Computed values

* Au₄Co₄YLaAs₄ in Pm, #6, +1% uniaxial deformation along [100]: GGA-PBEsol net magnetic moment μ 0.09 μB per atom
* CuAu-ordered Ga₂PAs: GGA-PBEsol volume per atom 21.3 Å³/atom
* AuKS₅ in Ibam, #72, sheared by +2.4% between the [010] and [001] axes: GGA-PBEsol calculated E_gap 1.73 eV
* WSe3 in P4/ncc, -2% biaxial strain in the (001) plane: PBE+D3(BJ) volume per atom 27.6 Å³/atom
* Al₂Ga₃InN₆ in Cm, #8, +3% biaxial strain parallel to (010): HSE06@PBE calculated lowest direct bandgap 2.427 eV
* Ni₇Co₂Fe₃ in P4̄m2, #115, +1.2% biaxial strain parallel to (001): SevenNet-0 (machine-learned potential) volume per atom 11.1 Å³/atom
* CoPd2Si6 in Immm: DFT-LDA near-Fermi-level density of states (DOS, window half-width ≈ 0.2 eV) 0.201 states/eV per atom
* SnHfPb₂O₆ in P4/mmm, #123: GGA-PBEsol a 4.109 Å, unit-cell edge length c 8.141 Å, density ρ 9.757 g/cm3, average nearest-neighbour interatomic distance 2.207 Å
* wurtzite SiGe in P63mc, +2% biaxial strain in the (0001) plane: DFT-LDA wavenumber of the lowest-lying optical phonon at the Brillouin zone centre (negative if imaginary) 56.61 cm^-1
* Co₂CaBa₃O₆ in Cm, #8: PBE+U net magnetic moment μ 0.00 μB per atom
* AlGa₃Sb₄ in Cm, #8: GGA-PBEsol volume per atom 28.7 Å³/atom
* Ta₂ZrCaO₈ in C2, #5, -1% biaxial strain parallel to (100): MACE-MPA-0 (machine-learned potential) volume per atom 12.0 Å³/atom
* NbTiP₂ in P6̄m2, #187, at p = 6 GPa: GGA-PBE volume per atom 18.3 Å³/atom
* Na₄PNBr₂ in P3m1, #156: PET-MAD-S 1.6 (machine-learned potential) (remark: without LO-TO splitting) ω_max(Γ) 1013 cm^-1
* Al₃LuO₆ in R3, #146: MACE-MPA-0 (machine-learned potential) B0 192 GPa
* γ-Ge₃N₄: r2SCAN0 calculated lowest direct bandgap 4.493 eV